formula & case & functional & remark & result \\
\hline
β-Si3N4(0001) with 6.0 NH2 and 6.0 NH per nm² & C atom (in C4H14N3Ti; bonded to 3 H and N; one of 4 alike) of the adsorbed product of the step N-Ti(NMe2)3* + NH3 → N-Ti(NH2)(NMe2)2* + HNMe2 (earlier: Ti(NMe2)4 binds at N-H and loses NMe2 as HNMe2), coverage 0.67 per nm² & HSE06 ΔSCF on r²SCAN+rVV10 geometries & its lab check passed, but had no case like this; the product may have lower forms & C 1s BE (vs. E$_{vac}$ of the adsorbate-free surface, one-point calibration to experiment) 289.84 eV \\
(101)-oriented α-cristobalite SiO$_2$ with a single-silanol surface concentration of 4.9 × 10¹⁴ cm⁻² & C atom (in C2H6InO3; bonded to 2 H, O and In) of the adsorbed product of the step O-InMe2* + O3 → O-InMe(CH2-OOOH)* (earlier: InMe3 binds at O-H and loses Me as CH4), adsorption density 0.61 nm⁻² & PBEsol ΔSCF on r²SCAN+rVV10 geometries & its lab check passed, but had no case like this; the product may have lower forms & C 1s BE (vs. E$_{vac}$ of the adsorbate-free surface, one-point calibration to experiment) 290.87 eV \\
bare Ir(111) surface & C atom (in C14H17Ru; bonded to 3 C and Ru; one of 2 alike) of the adsorbed product of the step Ru(EtCp)2 → C14H17Ru* + H* (Ru(EtCp)2 dissociates at a C-H bond of an ethyl's CH3), adsorption density 0.98 nm⁻² & RPBE ΔSCF on r²SCAN+rVV10 geometries & its lab check passed, but had no case like this; the product may have lower forms & E$_B$(C 1s) (E$_F$ = 0, calibrated to one experimental line) 284.49 eV \\
(2×2)-O/Ru(0001) (0.25 ML, hcp hollow) & C atom (bonded to H, 2 C and Ru; one of 4 alike) of intact adsorbed tricarbonyl(1,3-cyclohexadiene)ruthenium, adsorption density 0.99 nm⁻² & PBEsol ΔSCF on r²SCAN+rVV10 geometries & its lab check passed, but had no case like this & E$_B$(C 1s) (E$_F$ = 0, calibrated to one experimental line) 284.10 eV \\
bare CoSi2(111), ending in a Si-Co-Si trilayer & C atom (bonded to O and 2 C, and to Co of the surface) of intact adsorbed hexafluoroacetylacetone (enol), coverage 0.91 per nm² & r²SCAN ΔSCF on r²SCAN+rVV10 geometries & its lab check passed, but had no case like this & E$_B$(C 1s) (E$_F$ = 0, calibrated to one experimental line) 285.76 eV \\
H-terminated Si(100)-(2×1) (one H per dimer atom) & C atom (in CO2; bonded to 2 O, and to Si of the surface) of reacted CO2 (inserted into a surface Si-Si bond), adsorption density 0.85 nm⁻² & HSE06 ΔSCF on r²SCAN+rVV10 geometries & other products may be lower; less sure, as electrons probably drifted into a level that the hole pulls down & C 1s BE (vs. E$_{vac}$ of the adsorbate-free surface, one-point calibration to experiment) 292.34 eV \\
half-monolayer (2×1) phase of O in triply coordinated sites on Mo(110) & C atom (bonded to 3 H and C; 3.8 Å above the adsorbate-free surface's top heavy atom) of intact adsorbed acetylacetone (enol), adsorption density 0.89 nm⁻² & RPBE ΔSCF on r²SCAN+rVV10 geometries & its lab check passed, but had no case like this; at best metastable, as a reacted form is lower; the hole is probably overscreened in this small cell & E$_B$(C 1s) (E$_F$ = 0, calibrated to one experimental line) 285.64 eV \\
clean TiN(100) & C atom (bonded to 2 O and C) of intact adsorbed acetic acid, adsorption density 0.86 nm⁻² & RPBE ΔSCF on r²SCAN+rVV10 geometries & its lab check passed, but had no case like this & E$_B$(C 1s) (E$_F$ = 0, calibrated to one experimental line) 287.51 eV \\
gaseous ethyldimethylamine (NEtMe2) & C atom (bonded to 3 H and C), one molecule in free space & RPBE ΔSCF on r²SCAN+rVV10 geometries & - & vacuum-referenced C 1s core-level binding energy calibrated against one experimental peak 290.47 eV; XPS chemical shift of C 1s vs. C bonded to 4 H in CH$_4$(g) -0.37 eV \\
amorphous Al2O3 with 7.2 OH per nm² & C atom (in C8H25MoN4; bonded to 3 H and N; one of 8 alike) of reacted Mo(NMe2)4 (turned into C8H25MoN4 (with H from the slab, on O)), coverage 0.90 per nm² & PBEsol ΔSCF on r²SCAN+rVV10 geometries & its lab check passed, but had no case like this; one small patch, and a learned potential made the glass; the surface is metastable, as it has a lower form; other products may be lower & C 1s BE (vs. E$_{vac}$ of the adsorbate-free surface, one-point calibration to experiment) 291.15 eV \\
gaseous (cyclopentadienyl)tris(dimethylamido)hafnium (HfCp(NMe2)3) & C atom (bonded to 3 H and N; one of 6 alike), one molecule in free space & RPBE ΔSCF on r²SCAN+rVV10 geometries & its lab check passed, but lacked some of these elements & vacuum-referenced C 1s core-level binding energy calibrated against one experimental peak 290.66 eV; XPS chemical shift of C 1s vs. C bonded to 4 H in CH$_4$(g) -0.18 eV \\
clean (001) face of HfO$_2$ in the monoclinic phase & C atom (bonded to 3 H and C) of intact adsorbed EtOH, adsorption density 0.95 nm⁻² & HSE06 ΔSCF on r²SCAN+rVV10 geometries & its lab check passed, but had no case like this; the surface is metastable, as it has a lower form; at best metastable, as a reacted form is lower & C 1s BE (vs. E$_{vac}$ of the adsorbate-free surface, one-point calibration to experiment) 291.03 eV \\
bare Si0.5Ge0.5(100), with buckled dimers (p(2×2)) & C atom (bonded to H and 2 C) of intact adsorbed hexafluoroacetylacetone (enol), coverage 0.82 per nm² & HSE06 ΔSCF on r²SCAN+rVV10 geometries & its lab check passed, but had no case like this; one random arrangement of the alloy; less sure, as electrons probably drifted into a level that the hole pulls down & C 1s BE (vs. E$_{vac}$ of the adsorbate-free surface, one-point calibration to experiment) 289.62 eV \\
bare, unpassivated amorphous InGaZnO$_4$ & C atom (in C2H6Al; bonded to 3 H and Al) of reacted AlMe3 (split into C2H6Al (on O and Zn) and CH3 (on In)), adsorption density 0.86 nm⁻² & r²SCAN ΔSCF on r²SCAN+rVV10 geometries & its lab check passed, but had no case like this; one small patch, and a learned potential made the glass; other products may be lower & C 1s BE (vs. E$_{vac}$ of the adsorbate-free surface, one-point calibration to experiment) 289.08 eV \\
clean RuAl(110) & C atom (bonded to 2 H and 2 C; C-C 1.50 to 1.52 Å) of intact adsorbed Ru(EtCp)2, adsorption density 1.00 nm⁻² & RPBE ΔSCF on r²SCAN+rVV10 geometries & its lab check passed, but had no case like this; partly dissociated, with a bond stretched by over 18%; at best metastable, as a reacted form is lower & E$_B$(C 1s) (E$_F$ = 0, calibrated to one experimental line) 285.12 eV \\
bare Rh(111) surface & C atom (in C6H18N3Si; bonded to 3 H and N; C-N 1.45 Å) of reacted SiH(NMe2)3 (split into C6H18N3Si (on Rh) and H (on Rh)), adsorption density 1.01 nm⁻² & PBEsol ΔSCF on r²SCAN+rVV10 geometries & its lab check passed, but had no case like this; other products may be lower; the hole is probably overscreened in this small cell & E$_B$(C 1s) (E$_F$ = 0, calibrated to one experimental line) 285.33 eV \\
bare W(110) surface & C atom (in C2H6N; bonded to 3 H and N; one of 4 alike) of reacted Sn(NMe2)4 (split into C4H12N2Sn (on W) and 2 × C2H6N (on W)), adsorption density 0.88 nm⁻² & r²SCAN ΔSCF on r²SCAN+rVV10 geometries & its lab check passed, but had no case like this; other products may be lower & E$_B$(C 1s) (E$_F$ = 0, calibrated to one experimental line) 285.40 eV \\
hydroxylated monoclinic ZrO2(-111), with 4.5 bridging OH per nm² & C atom (in C6H6N; bonded to H and 2 C, and to Zr of the surface) of the adsorbed product of the step OH* + aniline → NHPh* + H2O, coverage 0.75 per nm² & r²SCAN ΔSCF on r²SCAN+rVV10 geometries & its lab check passed, but had no case like this; the product may have lower forms & C 1s BE (vs. E$_{vac}$ of the adsorbate-free surface, one-point calibration to experiment) 288.46 eV \\
bare Co(0001) & C atom (bonded to 3 H and C) of intact adsorbed EtSH, coverage 1.19 per nm² & PBEsol ΔSCF on r²SCAN+rVV10 geometries & its lab check passed, but had no case like this; at best metastable, as a reacted form is lower; the hole is probably overscreened in this small cell & E$_B$(C 1s) (E$_F$ = 0, calibrated to one experimental line) 285.22 eV \\